First-principles data

According to LDA, Al2As5Ga2In in #8 (remark: doubtful: it includes the strain energy of another functional's geometry) has a mixing energy relative to In3Al2As5 and Ga3Al2As5 in the C2/m structure of 6.014 meV/atom.